Simulation summary

We ran r2SCAN on a Zn atom (bonded to 4 O; 2.37 Å from the defect) at interstitial H (charge -1; as H on metal; nearest metals Ga at 1.6 Å, Zn at 2.4 Å, Zn at 2.4 Å, Zn at 2.8 Å and In at 3.0 Å) in a-InGaZnO4 at a low density of 5.24 g/cm³ (remark: not checked against measurements; a learned potential made the glass; usually not the lowest form at this charge; without the cell's charged background, about 0.2 eV higher per unit of positive charge; with the core hole its sign may differ) and found that its initial-state contribution to the Zn 1s binding energy shift from the average over Zn atoms in the defect-free film is -0.35 eV and its initial-state Zn 1s core-level shift (CLS) from the same atom's binding energy in the pristine structure is -0.13 eV.